Calculated properties

crystal	symmetry	system	method	remark	result
Al₃Sc intermetallic	Pm-3m	Sc-on-Al antisite defect	RPBE + defect scattering theory	not checked against measurements	residual resistivity increase per at.% of defects, dilute limit 15.5 μΩ cm per at.%
monoclinic Ga₂O₃	-	Mg substituting for Ga, charge 0, spin 1/2, on the Ga site with 6 O at a mean 2.00 Å, about C1 symmetry, nucleus: Ga with 4 O at 1.81 to 1.92 Å, 1.92 Å from the atom with the most spin	DD-PBE0 on HSE06 geometries	-	⁶⁹Ga quadrupole coupling constant 34.5 MHz; site spin magnetisation (Voronoi-cell integration) -0.005 electrons
clean (0001) facet of Ru	-	reaction MoCl5 → MoCl4* + Cl* at a full inhibitor layer of acetic acid (bound by AcOH → C2H3O2* + ½ H2; 7.6 per nm²), 1.57 nm² surface unit cell	r²SCAN+rVV10	the inhibitors move aside, over an unknown barrier	TS bond length of the reacting Mo–Cl pair 3.91 Å; TS bond length of the reacting Cl–Ru pair 3.39 Å
a 3-atom Ru cluster on β-Si3N4(10-10) with 4.5 NH2 and 4.5 NH per nm²	-	-	r²SCAN+rVV10	this method missed its lab check; reactions weren't searched for, so a lower one may exist	energy difference E(surface bonds broken) − E(lowest intact form) -0.80 eV
rutile cell of 12 TiO₂ formula units with 2 Ti replaced with Al and 1 O atom removed	-	one quasi-random cell, stress-free, space group P1, the ideal rutile cell's axes a ≤ b, single domain at 0 K and fixed strain	r²SCAN+rVV10 with PBEsol's Born charges and ε∞	this method missed its lab check; the cell is polar, so this may be a frozen ferroelectric's response; undoped rutile TiO2 comes out much too soft	avg. static dielectric constant κ 125; static dielectric constant along a 120; static dielectric tensor component εbb 120; static k value in the c direction 136
La-substituted wurtzite Al₀.₆₇Sc₀.₃₃N (8.33% cation-site substitution)	-	(0001) film, biaxial strain ε = +1%, one Al₂₈Sc₁₆La₄N₄₈ quasirandom cell, no domain walls	r²SCAN+rVV10	-	clamped-ion e33 -0.50 C/m²; ion-relaxation contribution to e33 3.13 C/m²; clamped-ion component C33 of the elastic tensor 338 GPa
the aqueous equilibrium [Hg(H2O)6]²⁺ + C3H4N2 ⇌ [Hg(C3H4N2)(H2O)5]²⁺ + H2O	-	ligand, in any protonation state: imidazole	PBE0-D3(BJ)/SMD//B3LYP-D4 with 12 explicit outer waters	the same calculation in ωB97M-V/SMD missed its lab check; the method's mean absolute error on like measurements is 2.2 log units	log₁₀ K_bind (25 °C) 7.2
amorphous SiO2 with 4.1 OH per nm²	-	reaction [C4H9O3P]H* + HfI4 → [C4H9O3P]HfI3* + HI at a full inhibitor layer of butylphosphonic acid (bound by BuPO3H2 + OH* → PC4H10O3* + H2O; 3.4 per nm²), 1.45 nm² cell, gas at 10 Pa	transition-state theory on ωB97M-V//r²SCAN+rVV10	not checked against measurements; a chelated product may be lower; one patch of a glass that a learned potential made; the slab has a lower form; with estimated vibrations	decadic logarithm of the reverse reaction rate constant, k in s⁻¹, at 250 °C 8.9; Arrhenius-form activation energy for release of the gaseous product from the surface at 250 °C 0.69 eV; lg(k_des/s⁻¹) for gaseous product desorption, T = 250 °C 9.5
monoclinic HfO₂	-	pair made of a missing O atom and Al substituting for Hf, charge -1, on the O site with 4 Hf at 2.14 to 2.25 Å, atom: Hf with 6 O at 2.06 to 2.24 Å, 2.1 Å from the defect	r²SCAN	the vacancy's electrons may be shared out unevenly	ground-state Bader charge of Hf 2.08 e; Bader charge difference Δq of Hf (defective minus pristine crystal) -0.57 e
In_Si defect in the terminating Si plane of the C54 TiSi₂(111) surface	-	axis convention a < b < c	r²SCAN+rVV10 on rescaled rev-vdW-DF2 geometries	the same calculation in rev-vdW-DF2 missed its lab check on pure metals; the clean surface is partly reconstructed	substitution energy E_sub with InH₃ gas minus 3/2 H₂ as the In reservoir and solid Si as the Si reservoir -1.97 eV; segregation energy relative to the equivalent site 4.4 Å below the surface (negative if this site is favored) -1.54 eV
La-doped polar orthorhombic HfO₂ (Pca2₁) with La on 12.5% of cation sites and charge-compensating vacancies on 3.12% of O sites	-	film orientation (001), biaxial strain 0%, alloy model: one Hf₂₈La₄O₆₂ SQS, domain state: single, tensor axes: 1 = long axis, 3 = P direction from the fluorite reference	GGA-PBEsol	not checked against measurements	C11 304 GPa; C22 348 GPa; C33 366 GPa; C23 129 GPa; C13 113 GPa; C12 127 GPa
4H-SiC(0001), with one OH on each top Si atom	-	N atom (in C8H25HfN4; bonded to H, 2 C and Hf; donating 2 H bonds to O) of reacted Hf(NMe2)4 (turned into C8H25HfN4 (with H from the slab, on O)), coverage 1.02 per nm²	PBEsol ΔSCF on r²SCAN+rVV10 geometries	not checked against measurements; an idealized termination; other products may be lower	N 1s XPS chemical shift vs. N bonded to 2 C and one Hf in gaseous tetrakis(dimethylamido)hafnium 1.87 eV